{"compound": "Al2AsSb", "space_group": "Pmn21", "method": "TASK", "computed minimum direct band gap [eV]": 1.807}
{"compound": "AsCd2Sb3Sn2", "space_group": "C2", "system": "-1.5% uniaxial strain along [100]", "method": "PBEsol", "E(ε) − E(0) [meV atom⁻¹]": 1.059, "uniaxial stress (+ tensile, − compressive) [GPa]": -0.686}
{"compound": "aluminum telluride (AlTe)", "space_group": "Fm-3m", "system": "+1.5% uniaxial strain along [001], other dimensions held", "method": "vdW-DF-C09", "D(E) averaged from about 0.2 eV below to about 0.2 eV above E_F [states/eV per atom]": 0.454, "mean Fermi velocity ⟨v_F⟩ [10⁵ m/s]": 9.494, "E(ε) − E(0) [meV atom⁻¹]": 2.038, "uniaxial stress (+ tensile, − compressive) [GPa]": 1.504}
{"compound": "Hf2SnSiO8", "space_group": "Cmm2", "method": "PBEsol", "S-wave velocity of the polycrystalline material [km s⁻¹]": 3.811, "Θ_D (elastic) [K]": 566.1}